1. Y on the Zr sublattice paired with a missing O atom at the 180° ferroelectric domain wall on (010) in polar orthorhombic (Pca2₁) ZrO2, tetragonal mode preserved across the wall, polar layers in registry, charge state +1, defect pair at (0, 0, 0) and (0.25, -0.25, 0.25) in the nonpolar parent cell, 3-fold coordinated O site, one pair per 54 Å² of wall, wall motion with O remaining inside its cation tetrahedron: r²SCAN+rVV10 (remark: not checked against measurements; the defect's form is only metastable; the wall slides freely from some places; uncorrected for its images' field, which can attract the wall) overall DW propagation barrier across the defect site (easier direction) 0.549 eV, overall energy barrier for the domain wall to pass the defect, harder direction 0.597 eV
2. Sc_Ga + Sc_Ga defect pair at the 180° domain wall parallel to (10-10) in hexagonal wurtzite GaN, zigzag inversion domain boundary (IDB*), charge state q = 0, defect at fractional coordinates (0.333, 0.667, 0) and (-0.333, 0.333, -0.5) of the non-polar parent cell, one defect per 99 Å² of wall, planar wall motion: r²SCAN+rVV10 (remark: not checked against measurements) overall DW propagation barrier across the defect site (easier direction) 3.677 eV, overall energy barrier for the domain wall to pass the defect, harder direction 3.704 eV, Eb of the pristine domain wall (same wall area) 3.439 eV
3. hydrogen substituted on the oxygen site at the 180° domain wall on (100) in ferroelectric Pca2_1 HfO2, with the tetragonal pattern reversed and the polar layers in register, charge +1, defect at (0.25, 0.75, 0.25) of the non-polar parent's cell, 3-fold O site, one defect per 51 Å² of wall, wall moving with oxygen crossing the cation plane: r²SCAN+rVV10 (remark: not checked against measurements; the wall slides freely from some places; uncorrected for its images' field, which can attract the wall) overall DW propagation barrier across the defect site (easier direction) 0.522 eV, overall energy barrier for the domain wall to pass the defect, harder direction 0.532 eV
4. Al in place of Hf at the head-to-tail 90° domain wall on (011) in polar orthorhombic (Pca21) Hf0.5Zr0.5O2, a twin that exchanges b and c, by the operation (a,c,b), cations ordered in planes that alternate along a, charge -1, defect at (0, 0, 0) of the non-polar parent's cell, one defect per 75 Å² of wall, wall moving with oxygen staying in its cation tetrahedron: r²SCAN+rVV10 (remark: not checked against measurements; the periodic cell distorts the wall's potential step; the wall slides freely from some places; uncorrected for its images' field, which can attract the wall) overall DW propagation barrier across the defect site (easier direction) 0.355 eV, overall energy barrier for the domain wall to pass the defect, harder direction 0.412 eV
5. Si in place of Hf at the head-to-tail 90° domain wall on (011) in polar orthorhombic (Pca21) HfO2, a twin that exchanges b and c, by the operation (a,c,b), charge 0, defect at (0.5, 0.5, 0) of the non-polar parent's cell, one defect per 74 Å² of wall, wall moving with oxygen staying in its cation tetrahedron: r²SCAN on r²SCAN+rVV10 geometries (remark: not checked against measurements; the wall slides freely from some places; only estimated from the clean wall's barrier) overall DW propagation barrier across the defect site (easier direction) 1.079 eV, overall energy barrier for the domain wall to pass the defect, harder direction 1.085 eV
6. B in place of Al paired with Sc in place of Al at the 180° domain wall on (11-20) in wurtzite AlN, the armchair inversion boundary, charge 0, defect at (0.333, 0.667, 0) and (-0.667, -0.333, 0) of the non-polar parent's cell, one defect per 107 Å² of wall, wall moving held flat: r²SCAN+rVV10 (remark: not checked against measurements) overall DW propagation barrier across the defect site (easier direction) 2.292 eV, overall energy barrier for the domain wall to pass the defect, harder direction 2.292 eV, Eb of the pristine domain wall (same wall area) 2.042 eV
7. Al in place of Hf paired with a vacancy of O at the 180° domain wall on (100) in polar orthorhombic (Pca21) HfO2, with the tetragonal pattern reversed and the polar layers in register, charge +1, defect at (0, 0, 0) and (0.25, -0.25, 0.25) of the non-polar parent's cell, 3-fold O site, one defect per 51 Å² of wall, wall moving with oxygen crossing the cation plane: PBEsol on r²SCAN+rVV10 geometries (remark: not checked against measurements; the defect changes its form as the wall passes; a layer can be half reversed, so the wall's places are only nominal; the wall slides freely from some places; uncorrected for its images' field, which can attract the wall) overall DW propagation barrier across the defect site (easier direction) 1.110 eV, overall energy barrier for the domain wall to pass the defect, harder direction 1.296 eV
8. silicon substituted on the hafnium site at the 180° domain wall on (010) in ferroelectric Pca2_1 Hf0.5Zr0.5O2, with the tetragonal pattern kept and the polar layers in register, cations ordered in planes that alternate along c, at +1% biaxial strain across the polar axis, charge 0, defect at (0, 0, 0) of the non-polar parent's cell, one defect per 53 Å² of wall, wall moving with oxygen staying in its cation tetrahedron: PBEsol on r²SCAN+rVV10 geometries (remark: not checked against measurements; the defect partly reverses its neighbours; the wall slides freely from some places) overall DW propagation barrier across the defect site (easier direction) 0.969 eV, overall energy barrier for the domain wall to pass the defect, harder direction 0.970 eV
9. N_O point defect in Pca21-HfO2, located at the 90° domain wall (head-to-tail configuration, wall plane (011)), a twin that exchanges b and c, by the operation (a,c,b), charge -1, defect at (0.25, 0.75, 0.75) of the non-polar parent's cell, 3-fold O site, one defect per 74 Å² of wall, wall moving with oxygen staying in its cation tetrahedron: r²SCAN+rVV10 (remark: not checked against measurements; the periodic cell distorts the wall's potential step; the wall slides freely from some places; uncorrected for its images' field, which can attract the wall) overall DW propagation barrier across the defect site (easier direction) 0.199 eV, overall energy barrier for the domain wall to pass the defect, harder direction 0.245 eV
10. V_O at the 180° domain wall parallel to (100) in the polar orthorhombic Pca2₁ phase of Hf0.5Zr0.5O2, DW with no tetragonal-mode reversal or polar-layer shift, alternating (001) cation planes, charge state +2, 3-coordinate O site at (0.25, 0.75, 0.25) of the nonpolar parent, 51 Å² of DW per defect, DW migration with O kept inside its cation tetrahedron: LDA on r²SCAN+rVV10 geometries (remark: not checked against measurements; the defect changes its form as the wall passes; a layer can be half reversed, so the wall's places are only nominal; the periodic cell distorts the wall's potential step; the wall slides freely from some places; the fixed cell favours places midway through a step; depends on the cell's width; a well on the path isn't counted; uncorrected for its images' field, which can attract the wall) overall DW propagation barrier across the defect site (easier direction) 1.067 eV, overall energy barrier for the domain wall to pass the defect, harder direction 1.143 eV
11. Gd in place of Hf at the 180° domain wall on (010) in polar orthorhombic (Pca21) Hf0.5Zr0.5O2, with the tetragonal pattern kept and the polar layers in register, cations ordered in planes that alternate along c, charge -1, defect at (0, 0, 0) of the non-polar parent's cell, one defect per 53 Å² of wall, wall moving with oxygen staying in its cation tetrahedron: PBEsol on r²SCAN+rVV10 geometries (remark: not checked against measurements; uncorrected for its images' field, which can attract the wall) overall DW propagation barrier across the defect site (easier direction) 0.315 eV, overall energy barrier for the domain wall to pass the defect, harder direction 0.479 eV
12. gadolinium substituted on the hafnium site at the 180° domain wall on (010) in ferroelectric Pca2_1 HfO2, tetragonal mode preserved across the wall, polar layers in registry, charge state -1, defect at (0, 0, 0) in the nonpolar parent cell, one defect per 53 Å² of wall, wall motion with O remaining inside its cation tetrahedron: LDA on r²SCAN+rVV10 geometries (remark: not checked against measurements; uncorrected for its images' field, which can attract the wall) overall DW propagation barrier across the defect site (easier direction) 0.419 eV, overall energy barrier for the domain wall to pass the defect, harder direction 0.497 eV
13. Sc in place of Al paired with a vacancy of N at the 180° domain wall on (11-20) in wurtzite AlN, the armchair inversion boundary, charge +1, defect at (0.333, 0.667, 0) and (-0.333, 0.333, 0) of the non-polar parent's cell, one defect per 107 Å² of wall, wall moving held flat: HSE06 on r²SCAN+rVV10 geometries (remark: not checked against measurements; uncorrected for its images' field, which can attract the wall) overall DW propagation barrier across the defect site (easier direction) 2.304 eV, overall energy barrier for the domain wall to pass the defect, harder direction 2.343 eV
14. Y in place of Hf at the 180° domain wall on (010) in polar orthorhombic (Pca21) Hf0.5Zr0.5O2, with the tetragonal pattern kept and the polar layers in register, cations ordered in planes that alternate along c, charge -1, defect at (0, 0, 0) of the non-polar parent's cell, one defect per 53 Å² of wall, wall moving with oxygen staying in its cation tetrahedron: r²SCAN on r²SCAN+rVV10 geometries (remark: not checked against measurements; uncorrected for its images' field, which can attract the wall) overall DW propagation barrier across the defect site (easier direction) 0.304 eV, overall energy barrier for the domain wall to pass the defect, harder direction 0.360 eV
15. Y on the Hf sublattice paired with a missing O atom at the 180° ferroelectric domain wall on (010) in polar orthorhombic (Pca2₁) HfO2, X2^- mode changes sign across the DW, polar layers unshifted (locally Pbca), q = +1, pair at (0, 0, 0) and (-0.25, -0.25, -0.25) in the nonpolar reference cell, O_3c site, 1 pair/53 Å² of DW, DW motion by O shifts across the cation plane: r²SCAN+rVV10 (remark: not checked against measurements; a well on the path isn't counted; uncorrected for its images' field, which can attract the wall) overall DW propagation barrier across the defect site (easier direction) 0.928 eV, overall energy barrier for the domain wall to pass the defect, harder direction 1.609 eV
16. B_Ga complexed with Sc_Ga at the (10-10) wall between 180° domains in wurtzite-structured GaN, zigzag inversion domain boundary (IDB*), charge state q = 0, defect at fractional coordinates (0.333, 0.667, 0) and (-0.667, -0.333, 0) of the non-polar parent cell, one defect per 99 Å² of wall, planar wall motion: r²SCAN on r²SCAN+rVV10 geometries (remark: not checked against measurements) overall DW propagation barrier across the defect site (easier direction) 3.681 eV, overall energy barrier for the domain wall to pass the defect, harder direction 3.681 eV, Eb of the pristine domain wall (same wall area) 3.418 eV